Calculated properties

The reaction CCTBA → CO* + C11H10Co2O5* (dissociative adsorption) on pristine α-Al2O3(0001) (1.37 nm² slab cell) was studied in ωB97M-V//r2SCAN+rVV10 (remark: r2SCAN+rVV10 missed its lab check on barriers; a lower path may exist; a more strongly bound state lies off this path; its electronic state is in doubt), where its forward reaction barrier from the adsorbed state equals 1.64 eV and its overall kinetic barrier (largest cumulative energy climb between any state and a later one) equals 1.64 eV.